Calculated properties

Formula  Space group  Functional  E_f [eV per atom]
Cd3Be2Se4Te  Imm2  r2SCAN meta-GGA  -0.70